First-principles data

Calculations on Mg on Si's site next to interstitial H in 4H-SiC in P63mc (on the quasi-cubic site of Si, net spin 1 μB at charge 0 and 0 μB at charge -1) with DD-r2SCAN (remark: such values missed their lab check) yield a structural relaxation energy of the q = 0 state from the atomic positions of the q = -1 state of 0.31 eV, a S (q = 0, from the q = -1 geometry) of 4.7, a ħΩ (charge 0, 0/-1 configuration coordinate) of 56 meV, a structural relaxation energy of the q = -1 state from the atomic positions of the q = 0 state of 0.40 eV, a S (q = -1, from the q = 0 geometry) of 5.6 and a ħΩ (charge -1, 0/-1 configuration coordinate) of 63 meV. Calculations on Ca on Hf's site next to interstitial F in monoclinic HfO2 in P21/c (net spin 0 μB at charge -1 and 1 μB at charge -2) with HSE06 hybrid DFT (remark: the same atoms are lower as another defect; a lower electronic state was found; it has rearranged away from the named sites; one charge is never the lowest (negative U); such values missed their lab check) yield a structural relaxation energy of the q = -1 state from the atomic positions of the q = -2 state of 2.79 eV, a S (q = -1, from the q = -2 geometry) of 50, a ħΩ (charge -1, -1/-2 configuration coordinate) of 54 meV and a ħΩ (charge -2, -1/-2 configuration coordinate) of 34 meV. Calculations on Ni at the Sn position in rutile SnO2 (net spin 0 μB at charge 0 and 1 μB at charge -1, in a metastable form at charge -1) with HISS (remark: a lower electronic state was found; such values missed their lab check) yield a structural relaxation energy of the q = 0 state from the atomic positions of the q = -1 state of 0.98 eV, a S (q = 0, from the q = -1 geometry) of 19, a ħΩ (charge 0, 0/-1 configuration coordinate) of 44 meV, a structural relaxation energy of the q = -1 state from the atomic positions of the q = 0 state of 1.05 eV, a S (q = -1, from the q = 0 geometry) of 21 and a ħΩ (charge -1, 0/-1 configuration coordinate) of 44 meV. With HSE06 hybrid DFT, we obtain for Pt at an interstitial site in cubic BP (remark: a lower state may be missing; unreliable, as a larger cell changes the relaxation energy greatly; this method missed its lab check on levels) a reorganisation energy λ for electron capture by a centre of charge +1 of 0.39 eV and an average vibrational quantum for electron capture by a centre of charge +1 of 41 meV.